Crystal; Symmetry; System; Method; Remark; Result; measured
AgGa3As2S2; P-4m2, tetragonal; lattice fixed to that of AgGa3As2Se2; DFT-HSE06; -; lowest optical phonon frequency at Γ (imaginary shown as negative) 40.64 1/cm; -
SrMgSb; I4/mmm, tetragonal; under 2 GPa; DFT-HSE06; -; volume per atom 28 Å^3/atom; -
CaMgScAg3; I4/mmm, tetragonal; -; DFT-PBEsol; -; formation energy from the elements -0.3 eV/atom; -
Y4SbS3; I4/mmm, tetragonal; -; DFT-PBEsol; -; "isotropic shear modulus μ (Hill approximation) 44.51 GPa; Young's modulus (Voigt–Reuss–Hill average) 114.3 GPa; C11 214.9 GPa; C12 22.11 GPa; C13 22.84 GPa; C33 230.3 GPa"; -
Gd2Si2O7; C2/m, monoclinic; under 5 GPa; PBEsol+SOC; -; net spin moment 1.3 μB/atom; -
ordered Sn0.5Ge2.5N4; F-43m, cubic; -0.8% equibiaxial strain in (001); BEEF-vdW; -; computed minimum direct band gap 1.403 eV; -
MoPt2-type WPt2; -; -; HSE12; without LO-TO splitting; highest Γ-point phonon frequency 197 1/cm; -
Y3CuIn2Al3; P-62m, hexagonal; -; DFT-PBEsol; without LO-TO splitting; highest Γ-point phonon frequency 297 1/cm; -
Zn2AlBiO6; R3; -; DFT-PBEsol; -; computed band-gap energy 0.9 eV; -
Pd2Ge; P4/nmm, tetragonal; -; MS0; -; formation energy from the elements -0.6 eV/atom; -
TaTiWMo; F-43m, cubic; -; HISS; -; "electronic DOS in a window of about ±0.2 eV centered on the Fermi energy 1.020 states/eV per atom; mean Fermi speed 6.087 10⁵ m/s"; -
2H-WS2; P63/mmc, hexagonal; under 4 GPa; r2SCAN+D3(BJ); -; "lattice parameter a 3.139 Å; c-axis lattice parameter 11.87 Å; ρ 8.131 g cm⁻³; mean NN distance 2.393 Å; shortest W nearest-neighbour distance 2.393 Å; d_max from W to its first coordination shell 2.393 Å"; "WS2 (hexagonal, P63/mmc) at ambient pressure: a = 3.155, c = 12.35 Å; WS2 (tungstenite, hexagonal, P63/mmc) at ambient pressure: density = 7.5 g/cm³ (283 K)"
L12 MnNi3; -; -1.6% equibiaxial strain in (001); TM; -; "electronic DOS in a window of about ±0.2 eV centered on the Fermi energy 0.769 states/eV per atom; mean Fermi speed 3.194 10⁵ m/s; spin polarization near the Fermi level 9.98 %; maximum local spin moment 3.264 μB; E(ε) − E(0) 5.015 meV per atom; avg. in-plane stress (+ = tension) -4.546 GPa"; unstrained MnNi3 (Cu3Au type, ordered, Pm-3m): ordered moment = 3.18 μB (for Mn, 298 K, neutron diffraction)
Al2GaAsP2; I-4m2, tetragonal; -; DFT-r2SCAN; -; maximum phonon frequency at Γ (simulation cell) 449.0 1/cm; -
K6OTe2; Fm-3m; -; LAK; -; volume per atom 34 Å^3/atom; -
Se5S3; P1; -; HSE06+D3; -; computed band-gap energy 2.5 eV; -
Li4Cl3Br; Pm-3m; -; BEEF-vdW; -; formation energy from the elements -1.9 eV/atom; -
NbPdCu4; F-43m, cubic; -; DFT-HSE06; -; volume per atom 13 Å^3/atom; -
Mg3Cu2Pb; P4/mmm, tetragonal; -; DFT-HSE06; -; electronic DOS in a window of about ±0.2 eV centered on the Fermi energy 0.297 states/eV per atom; -
Ti2IrSi5; C222, orthorhombic; -; PET-OMat-S (machine-learned potential); -; volume per atom 14 Å^3/atom; -
Sn2CGe; P3m1, trigonal; -; DFT-r2SCAN; -; electronic DOS in a window of about ±0.4 eV centered on the Fermi energy 0.162 states/eV per atom; -
CsK3Au2BiSb; Pm, monoclinic; -; r2SCAN+D4; -; maximum phonon frequency at Γ (simulation cell) 170.9 1/cm; -
SrMg3SnN4; Cm; +0.75% biaxial strain in the (001) plane; SevenNet-0 (machine-learned potential); without LO-TO splitting; highest Γ-point phonon frequency 621 1/cm; -
TiPdIn; Cmcm, orthorhombic; -; r2SCAN+D3(BJ)-ATM; -; formation energy from the elements -0.5 eV/atom; -
SnGeSi; C2/m; -2.4% biaxial strain in the (100) plane; DFT-HSE06; -; computed band-gap energy 0.3 eV; -
TiFeCoSi; F-43m, cubic; lattice fixed to that of CrFeCoSi; BEEF-vdW; without LO-TO splitting; highest Γ-point phonon frequency 362 1/cm; -
LaPd2Au; P4/mmm, tetragonal; -; DFT-HSE06; -; Debye temperature derived from elastic moduli 177.6 K; -
Sr2Ca2Mg2P2BiSb; Cm, monoclinic; -; DFT-HSE06; -; K0 41 GPa; -
AuHg2GaS4; I-42m, tetragonal; -; DFT-HSE06; -; formation energy from the elements -0.4 eV/atom; -
ordered Sr3As1.5P0.5; Cm, monoclinic; -; PET-MAD-S 1.6 (machine-learned potential); doubtful: it relaxed to a cell whose proportions differ from the given one's by over 8%; formation energy from the elements -1.3 eV/atom; -
Al3PAs2; I-4m2, tetragonal; -; DFT-r2SCAN; -; volume per atom 22 Å^3/atom; -
Nb3W2Mo2; R-3m, rhombohedral; -; DFT-r2SCAN; -; "300 K lattice-scattering resistivity in the basal plane 5.435 μΩ cm; c-axis resistivity due to electron-phonon scattering at 300 K 6.247 μΩ cm; electron-phonon coupling strength λ 0.259; mean free path le of conduction electrons at 300 K 15.89 nm"; -